Calculated properties

According to r²SCAN+U, triclinic Ba2 Mg1 O14 Si4 V2 (P1, no. 1) has a volume of 13.4 Å³/atom. According to r²SCAN+U, BaCo3V2O8(OH)2 (R-3m) has an electrons per atom (filled shells, Ba 5p) of 5.9, a band centre from the valence band top (filled shells, Ba 5p) of -11.47 eV, an electrons per atom (filled shells, Co 3d) of 7.2, a band centre from the valence band top (filled shells, Co 3d) of -2.47 eV, an electrons per atom (filled shells, V 3d) of 2.9 and a band centre from the valence band top (filled shells, V 3d) of -3.91 eV. According to GW (G₀W₀@r²SCAN), ScAlF6 (Fm-3m) has a calculated least direct gap of 12.47 eV, a quasiparticle weight at valence top of 0.81 and a quasiparticle weight at conduction bottom of 0.90. According to DFT-r2SCAN, orthorhombic Ge2 Ni5 Sr1 (Immm, no. 71) has a unscreened plasma energy of free electrons of 3.54 eV, a least unscreened plasma energy over polarisations of 2.90 eV, a lowest plasmon of 14.98 eV, a plasmonic quality −ε1/ε2 at 633 nm of 0.50, a sunlight absorbed by an opaque piece of 38 % and a daylight through a 10 nm film of 30 %.